Relaxed structures from a DFT study of acetylacetone (enol) adsorbed on fluorinated anatase TiO2(001), with 4.7 terminal F per nm²

They can include metastable forms and reference structures, such as a clean host or a free molecule. Learned potentials proposed many of the starting structures, and made any amorphous part.

A slab (C5F12H8O68Ti36), relaxed in r2SCAN+rVV10 with the first 57 atoms held:
129
Lattice="11.3252 0 0 0 11.3252 0 0 0 31" pbc="T T F"
F 3.768 4.335 5.008
F 7.544 4.325 5
F 11.319 4.337 5.009
F 3.769 6.906 5.009
F 7.546 6.896 5.016
F 11.319 6.907 5.008
O 3.77 1.609 5.82
O 7.545 1.607 5.821
O 11.318 1.609 5.819
O 3.769 9.633 5.819
O 7.543 9.63 5.817
O 11.322 9.633 5.818
Ti 3.769 3.296 6.407
Ti 7.545 3.295 6.405
Ti 11.319 3.296 6.407
Ti 3.769 7.946 6.407
Ti 7.545 7.944 6.408
Ti 11.32 7.946 6.406
Ti 3.769 11.283 6.59
Ti 7.544 11.28 6.59
Ti 11.319 11.283 6.589
O 1.882 3.5 6.858
O 5.658 3.503 6.857
O 9.432 3.503 6.857
O 1.882 7.74 6.858
O 5.657 7.74 6.858
O 9.433 7.743 6.859
O 1.882 11.284 6.949
O 5.657 11.283 6.949
O 9.432 11.28 6.949
O 3.77 3.715 8.383
O 7.545 3.715 8.383
O 11.32 3.714 8.383
O 3.77 7.529 8.384
O 7.545 7.529 8.384
O 11.32 7.528 8.384
O 3.769 11.283 8.504
O 7.545 11.282 8.504
O 11.319 11.285 8.504
Ti 1.884 3.74 8.813
Ti 5.659 3.74 8.813
Ti 9.433 3.74 8.813
Ti 1.882 7.504 8.814
Ti 5.657 7.505 8.814
Ti 9.433 7.505 8.814
Ti 1.882 11.285 8.899
Ti 5.657 11.286 8.899
Ti 9.432 11.286 8.899
O 1.883 5.622 9.229
O 5.657 5.622 9.229
O 9.433 5.622 9.229
O 1.882 1.847 9.27
O 5.657 1.847 9.27
O 9.431 1.847 9.27
O 1.881 9.396 9.271
O 5.657 9.396 9.271
O 9.433 9.396 9.272
O 1.892 3.739 10.796
O 5.626 3.743 10.801
O 9.448 3.745 10.8
O 5.657 7.502 10.846
O 9.43 7.498 10.846
O 1.884 7.501 10.85
O 1.875 11.288 10.861
O 5.648 11.287 10.86
O 9.455 11.29 10.861
Ti 1.882 1.865 11.19
Ti 5.652 1.865 11.19
Ti 9.439 1.864 11.19
Ti 1.892 5.623 11.245
Ti 5.652 5.63 11.255
Ti 9.412 5.626 11.262
Ti 1.875 9.375 11.294
Ti 5.692 9.374 11.303
Ti 9.419 9.37 11.297
O 0.002 1.887 11.587
O 3.764 1.852 11.586
O 7.545 1.887 11.557
O 7.532 5.541 11.664
O 3.766 5.58 11.676
O 11.32 5.572 11.674
O 0.002 9.415 11.727
O 3.769 9.424 11.73
O 7.552 9.441 11.678
O 5.652 1.892 13.141
O 9.44 1.901 13.141
O 1.884 1.902 13.154
O 1.889 5.392 13.194
O 5.628 5.508 13.234
O 9.436 5.505 13.231
O 5.663 9.524 13.279
O 9.448 9.534 13.268
O 1.878 9.573 13.272
Ti 7.545 1.913 13.447
Ti 3.772 1.861 13.488
Ti 11.32 1.903 13.49
Ti 11.317 5.242 13.615
Ti 3.759 5.199 13.656
Ti 7.52 5.448 13.663
F 7.534 7.423 13.689
Ti 3.777 9.82 13.683
Ti 11.318 9.841 13.715
Ti 7.564 9.701 13.767
O 7.548 0.153 14.035
O 7.551 3.651 14.05
O 3.778 0.196 14.237
O 11.315 0.226 14.219
O 3.787 3.524 14.264
O 11.303 3.568 14.262
F 0.096 6.457 14.89
F 3.687 6.221 15.089
F 3.763 8.835 15.145
F 11.312 8.983 15.253
F 7.661 9.285 15.496
O 7.516 5.671 15.654
H 5.707 7.566 15.699
H 8.968 4.921 16.166
C 7.433 6.636 16.508
O 9.805 5.058 16.674
C 6.119 7.294 16.669
H 5.427 6.56 17.095
C 9.706 6.208 17.299
H 0.296 7.017 17.257
C 8.546 6.964 17.291
H 6.173 8.169 17.31
H 8.502 7.851 17.903
C 10.934 6.617 18.01
H 0.09 5.755 18.471
H 10.733 7.39 18.747

A slab (C5F12H8O68Ti36), relaxed in r2SCAN+rVV10 with the first 57 atoms held:
129
Lattice="11.3252 0 0 0 11.3252 0 0 0 31" pbc="T T F"
F 3.768 4.335 5.008
F 7.544 4.325 5
F 11.319 4.337 5.009
F 3.769 6.906 5.009
F 7.546 6.896 5.016
F 11.319 6.907 5.008
O 3.77 1.609 5.82
O 7.545 1.607 5.821
O 11.318 1.609 5.819
O 3.769 9.633 5.819
O 7.543 9.63 5.817
O 11.322 9.633 5.818
Ti 3.769 3.296 6.407
Ti 7.545 3.295 6.405
Ti 11.319 3.296 6.407
Ti 3.769 7.946 6.407
Ti 7.545 7.944 6.408
Ti 11.32 7.946 6.406
Ti 3.769 11.283 6.59
Ti 7.544 11.28 6.59
Ti 11.319 11.283 6.589
O 1.882 3.5 6.858
O 5.658 3.503 6.857
O 9.432 3.503 6.857
O 1.882 7.74 6.858
O 5.657 7.74 6.858
O 9.433 7.743 6.859
O 1.882 11.284 6.949
O 5.657 11.283 6.949
O 9.432 11.28 6.949
O 3.77 3.715 8.383
O 7.545 3.715 8.383
O 11.32 3.714 8.383
O 3.77 7.529 8.384
O 7.545 7.529 8.384
O 11.32 7.528 8.384
O 3.769 11.283 8.504
O 7.545 11.282 8.504
O 11.319 11.285 8.504
Ti 1.884 3.74 8.813
Ti 5.659 3.74 8.813
Ti 9.433 3.74 8.813
Ti 1.882 7.504 8.814
Ti 5.657 7.505 8.814
Ti 9.433 7.505 8.814
Ti 1.882 11.285 8.899
Ti 5.657 11.286 8.899
Ti 9.432 11.286 8.899
O 1.883 5.622 9.229
O 5.657 5.622 9.229
O 9.433 5.622 9.229
O 1.882 1.847 9.27
O 5.657 1.847 9.27
O 9.431 1.847 9.27
O 1.881 9.396 9.271
O 5.657 9.396 9.271
O 9.433 9.396 9.272
O 1.917 3.743 10.801
O 5.612 3.743 10.795
O 9.448 3.746 10.79
O 1.889 7.501 10.845
O 9.429 7.492 10.846
O 5.657 7.496 10.85
O 1.888 11.287 10.859
O 5.673 11.289 10.864
O 9.408 11.293 10.867
Ti 1.887 1.864 11.189
Ti 5.654 1.861 11.191
Ti 9.428 1.858 11.191
Ti 1.899 5.633 11.243
Ti 5.614 5.622 11.241
Ti 9.473 5.617 11.241
Ti 1.847 9.38 11.307
Ti 5.687 9.373 11.308
Ti 9.428 9.366 11.311
O 3.771 1.833 11.584
O 7.539 1.935 11.568
O 11.322 1.882 11.559
O 0.02 5.54 11.651
O 7.536 5.518 11.654
O 3.766 5.569 11.679
O 3.776 9.426 11.737
O 7.542 9.418 11.714
O 11.311 9.441 11.682
O 1.889 1.895 13.144
O 5.65 1.918 13.147
O 9.43 1.957 13.141
O 1.914 5.537 13.244
O 5.628 5.482 13.222
O 9.444 5.524 13.192
O 9.422 9.505 13.284
O 1.876 9.554 13.272
O 5.667 9.556 13.289
Ti 11.32 1.929 13.446
Ti 3.769 1.857 13.486
Ti 7.542 1.984 13.462
Ti 7.546 5.436 13.539
Ti 0.025 5.46 13.631
Ti 3.772 5.217 13.684
F 0.042 7.426 13.695
Ti 3.77 9.816 13.679
Ti 11.305 9.716 13.76
Ti 7.552 9.798 13.773
F 7.465 7.252 13.947
O 11.297 0.171 14.032
O 0.023 3.679 14.046
O 7.558 0.225 14.07
O 7.523 3.687 14.135
O 3.774 0.197 14.239
O 3.755 3.535 14.251
F 3.748 8.795 15.121
F 3.799 6.172 15.172
F 7.596 9.301 15.482
F 11.266 9.29 15.494
H 9.395 5.316 15.61
O 10.975 5.711 15.629
O 8.454 5.569 15.84
H 1.604 7.376 16.088
H 6.548 7.243 16.368
C 10.976 6.664 16.49
C 8.536 6.609 16.669
C 0.969 7.157 16.949
C 9.757 7.138 17.02
C 7.232 7.049 17.197
H 1.457 6.346 17.5
H 0.885 8.038 17.578
H 9.78 7.967 17.71
H 6.804 6.239 17.796
H 7.327 7.949 17.795

A slab (C5F12H8O68Ti36), relaxed in r2SCAN+rVV10 with the first 57 atoms held:
129
Lattice="11.3252 0 0 0 11.3252 0 0 0 31" pbc="T T F"
F 3.768 4.335 5.008
F 7.544 4.325 5
F 11.319 4.337 5.009
F 3.769 6.906 5.009
F 7.546 6.896 5.016
F 11.319 6.907 5.008
O 3.77 1.609 5.82
O 7.545 1.607 5.821
O 11.318 1.609 5.819
O 3.769 9.633 5.819
O 7.543 9.63 5.817
O 11.322 9.633 5.818
Ti 3.769 3.296 6.407
Ti 7.545 3.295 6.405
Ti 11.319 3.296 6.407
Ti 3.769 7.946 6.407
Ti 7.545 7.944 6.408
Ti 11.32 7.946 6.406
Ti 3.769 11.283 6.59
Ti 7.544 11.28 6.59
Ti 11.319 11.283 6.589
O 1.882 3.5 6.858
O 5.658 3.503 6.857
O 9.432 3.503 6.857
O 1.882 7.74 6.858
O 5.657 7.74 6.858
O 9.433 7.743 6.859
O 1.882 11.284 6.949
O 5.657 11.283 6.949
O 9.432 11.28 6.949
O 3.77 3.715 8.383
O 7.545 3.715 8.383
O 11.32 3.714 8.383
O 3.77 7.529 8.384
O 7.545 7.529 8.384
O 11.32 7.528 8.384
O 3.769 11.283 8.504
O 7.545 11.282 8.504
O 11.319 11.285 8.504
Ti 1.884 3.74 8.813
Ti 5.659 3.74 8.813
Ti 9.433 3.74 8.813
Ti 1.882 7.504 8.814
Ti 5.657 7.505 8.814
Ti 9.433 7.505 8.814
Ti 1.882 11.285 8.899
Ti 5.657 11.286 8.899
Ti 9.432 11.286 8.899
O 1.883 5.622 9.229
O 5.657 5.622 9.229
O 9.433 5.622 9.229
O 1.882 1.847 9.27
O 5.657 1.847 9.27
O 9.431 1.847 9.27
O 1.881 9.396 9.271
O 5.657 9.396 9.271
O 9.433 9.396 9.272
O 1.922 3.743 10.798
O 5.654 3.734 10.805
O 9.401 3.741 10.796
O 1.925 7.496 10.827
O 5.674 7.505 10.841
O 9.381 7.496 10.831
O 1.845 11.289 10.876
O 5.65 11.293 10.859
O 9.479 11.291 10.874
Ti 1.833 1.861 11.22
Ti 5.651 1.864 11.207
Ti 9.487 1.862 11.218
Ti 1.949 5.623 11.222
Ti 5.665 5.632 11.232
Ti 9.368 5.622 11.221
Ti 1.861 9.363 11.293
Ti 5.66 9.38 11.283
Ti 9.455 9.365 11.295
O 7.556 1.85 11.602
O 3.756 1.857 11.617
O 11.321 1.967 11.632
O 3.8 5.576 11.646
O 11.32 5.577 11.583
O 7.524 5.549 11.652
O 11.32 9.318 11.674
O 3.776 9.425 11.697
O 7.544 9.454 11.702
O 5.655 1.886 13.169
O 1.869 1.951 13.197
O 9.447 1.952 13.198
O 5.666 5.531 13.214
O 1.92 5.571 13.173
O 9.396 5.554 13.179
O 1.898 9.423 13.265
O 9.418 9.437 13.267
O 5.662 9.532 13.255
Ti 11.321 5.503 13.441
Ti 3.752 1.89 13.501
Ti 7.551 1.883 13.48
Ti 3.789 5.281 13.645
Ti 11.314 1.994 13.655
Ti 7.536 5.248 13.661
Ti 11.323 9.663 13.741
Ti 3.765 9.787 13.674
Ti 7.552 9.81 13.681
O 11.312 0.076 13.773
O 0.005 3.819 14.06
F 11.316 7.245 14.074
O 3.757 0.169 14.159
O 7.581 0.197 14.21
O 3.794 3.602 14.198
O 7.529 3.567 14.238
F 3.764 6.309 15.069
F 7.558 6.265 15.09
F 3.808 8.94 15.222
F 7.521 8.898 15.183
F 11.319 9.367 15.505
O 0.192 1.837 15.696
H 9.502 0.184 15.853
H 1.821 2.213 15.894
O 2.705 1.89 16.213
C 0.083 0.839 16.502
H 4.301 11.105 16.636
C 10.043 0.335 16.789
C 2.49 0.796 16.919
C 1.22 0.293 17.119
H 9.509 1.114 17.344
H 10.053 10.738 17.36
C 3.713 0.179 17.468
H 1.103 10.74 17.734
H 4.322 0.937 17.964
H 3.482 10.692 18.15

A slab (C5F12H8O68Ti36), relaxed in r2SCAN+rVV10 with the first 57 atoms held:
129
Lattice="11.3252 0 0 0 11.3252 0 0 0 31" pbc="T T F"
F 3.768 4.335 5.008
F 7.544 4.325 5
F 11.319 4.337 5.009
F 3.769 6.906 5.009
F 7.546 6.896 5.016
F 11.319 6.907 5.008
O 3.77 1.609 5.82
O 7.545 1.607 5.821
O 11.318 1.609 5.819
O 3.769 9.633 5.819
O 7.543 9.63 5.817
O 11.322 9.633 5.818
Ti 3.769 3.296 6.407
Ti 7.545 3.295 6.405
Ti 11.319 3.296 6.407
Ti 3.769 7.946 6.407
Ti 7.545 7.944 6.408
Ti 11.32 7.946 6.406
Ti 3.769 11.283 6.59
Ti 7.544 11.28 6.59
Ti 11.319 11.283 6.589
O 1.882 3.5 6.858
O 5.658 3.503 6.857
O 9.432 3.503 6.857
O 1.882 7.74 6.858
O 5.657 7.74 6.858
O 9.433 7.743 6.859
O 1.882 11.284 6.949
O 5.657 11.283 6.949
O 9.432 11.28 6.949
O 3.77 3.715 8.383
O 7.545 3.715 8.383
O 11.32 3.714 8.383
O 3.77 7.529 8.384
O 7.545 7.529 8.384
O 11.32 7.528 8.384
O 3.769 11.283 8.504
O 7.545 11.282 8.504
O 11.319 11.285 8.504
Ti 1.884 3.74 8.813
Ti 5.659 3.74 8.813
Ti 9.433 3.74 8.813
Ti 1.882 7.504 8.814
Ti 5.657 7.505 8.814
Ti 9.433 7.505 8.814
Ti 1.882 11.285 8.899
Ti 5.657 11.286 8.899
Ti 9.432 11.286 8.899
O 1.883 5.622 9.229
O 5.657 5.622 9.229
O 9.433 5.622 9.229
O 1.882 1.847 9.27
O 5.657 1.847 9.27
O 9.431 1.847 9.27
O 1.881 9.396 9.271
O 5.657 9.396 9.271
O 9.433 9.396 9.272
O 1.847 3.744 10.818
O 5.668 3.735 10.801
O 9.449 3.744 10.811
O 1.945 7.505 10.825
O 9.387 7.502 10.835
O 5.658 7.501 10.85
O 1.857 11.283 10.863
O 5.657 11.292 10.856
O 9.44 11.284 10.863
Ti 1.816 1.867 11.219
Ti 5.641 1.866 11.196
Ti 9.456 1.867 11.203
Ti 1.903 5.639 11.248
Ti 5.664 5.622 11.256
Ti 9.436 5.632 11.256
Ti 1.893 9.37 11.276
Ti 5.661 9.374 11.279
Ti 9.43 9.369 11.279
O 11.295 1.847 11.638
O 3.743 1.869 11.586
O 7.542 1.86 11.596
O 0.004 5.673 11.645
O 3.788 5.546 11.664
O 7.546 5.571 11.685
O 11.324 9.339 11.684
O 3.783 9.444 11.7
O 7.541 9.429 11.707
O 1.85 1.839 13.177
O 5.637 1.875 13.156
O 9.427 1.886 13.179
O 5.662 5.44 13.218
O 9.437 5.503 13.215
O 1.919 5.624 13.203
O 1.905 9.453 13.242
O 9.428 9.506 13.245
O 5.661 9.563 13.254
Ti 3.725 1.862 13.473
Ti 7.514 1.861 13.484
Ti 11.255 1.852 13.635
Ti 0.028 5.351 13.614
Ti 3.777 5.23 13.659
Ti 7.556 5.222 13.66
Ti 0.009 9.702 13.664
Ti 3.774 9.809 13.688
Ti 7.549 9.814 13.69
O 0.144 3.669 13.998
O 0.076 0.066 14.072
O 3.745 0.186 14.229
O 7.552 0.19 14.227
O 3.717 3.539 14.226
O 7.55 3.531 14.241
F 0.009 6.25 15.141
F 3.82 6.23 15.098
F 7.523 6.28 15.053
F 3.791 8.85 15.153
F 11.32 8.831 15.197
F 7.543 8.865 15.162
O 10.667 2.009 15.693
H 9.656 3.277 15.865
H 1.883 1.194 15.953
O 9.429 4.127 16.342
C 0.155 2.223 16.665
C 1.28 1.264 16.863
H 0.871 0.263 17.021
C 10.323 4.282 17.28
H 10.474 6.362 17.367
C 11.315 3.333 17.504
H 1.918 1.543 17.697
C 10.199 5.543 18.039
H 0.69 3.497 18.308
H 9.159 5.702 18.325
H 10.846 5.556 18.912
